{"formula": "transition state of the gas-phase reaction Si(CH3)2(N(CH3)2)2 + SiH3OH → Si(CH3)2(OSiH3)(N(CH3)2) + HN(CH3)2", "case": "singlet path; second reactant: a molecular model of a lone silanol, in its smallest model; surface modeled: silica", "xc": "ωB97X-D3(BJ)", "magnitude of the imaginary frequency [cm-1]": 132, "total Hirshfeld charge on the first reactant's atoms [e]": 0.37}
{"formula": "the transition state of the gas-phase ligand exchange SiHCl3 + TiCl4 → SiCl4 + TiHCl3", "case": "singlet path", "xc": "ωB97X-D3(BJ)", "magnitude of the imaginary frequency [cm-1]": 78, "Si-Ti distance (additional bond between the two reactants) [Å]": 3.07, "Si-Ti Mayer bond order (additional bond between the two reactants)": 0.20, "total Hirshfeld charge on the first reactant's atoms [e]": -0.10}
{"formula": "transition state of the gas-phase abstraction Ir(EtCp)(chd) + OH → Ir(cyclo[CH2CHCHCHCHCH])(EtCp) + H2O", "case": "doublet path; chd: 1,3-cyclohexadiene", "xc": "ωB97X-D3(BJ)", "magnitude of the imaginary frequency [cm-1]": 1698, "Ir-O distance (additional bond between the two reactants) [Å]": 2.11, "Ir-O Mayer bond order (additional bond between the two reactants)": 0.49, "total Hirshfeld charge on the first reactant's atoms [e]": 0.10, "net spin population on the first reactant's atoms": 0.92}
{"formula": "transition state of the gas-phase oxidative addition Pt(CH3)2(cod) + H2O → PtH(CH3)2(cod)(OH)", "case": "singlet path; cod: 1,5-cyclooctadiene", "xc": "ωB97X-D3(BJ)", "magnitude of the imaginary frequency [cm-1]": 1132, "total Hirshfeld charge on the first reactant's atoms [e]": 0.19}
{"formula": "the transition state of the gas-phase protolysis MoO2F2 + CH3OH → MoO2(CH3O)F + HF", "case": "singlet path", "xc": "ωB97X-D3(BJ)", "magnitude of the imaginary frequency [cm-1]": 495, "total Hirshfeld charge on the first reactant's atoms [e]": -0.09}
{"formula": "the transition state of the gas-phase protolysis SiH2Cl2 + HCOOH → SiH2ClOCHO + HCl", "case": "singlet path", "xc": "ωB97X-D3(BJ)", "magnitude of the imaginary frequency [cm-1]": 148, "total Hirshfeld charge on the first reactant's atoms [e]": -0.24}
{"formula": "transition state of the gas-phase reaction CoCp2 + Si(OH)(NH2)3 → Co(OSi(NH2)3)Cp + CpH", "case": "doublet path; second reactant: a molecular model of a silanol on nitride; surface modeled: silicon nitride", "xc": "ωB97X-D3(BJ)", "remark": "another of the model's groups binds in the highest saddle, which may lie too low", "magnitude of the imaginary frequency [cm-1]": 1219, "total Hirshfeld charge on the first reactant's atoms [e]": 0.09, "net spin population on the first reactant's atoms": 0.98}
{"formula": "transition state of the gas-phase oxidative addition Ru(Me-amd)2(CO) + H2O → RuH(Me-amd)2(OH)(CO)", "case": "singlet path; Me-amd: N,N'-dimethylacetamidinate", "xc": "ωB97X-D3(BJ)", "magnitude of the imaginary frequency [cm-1]": 512, "total Hirshfeld charge on the first reactant's atoms [e]": 0.24}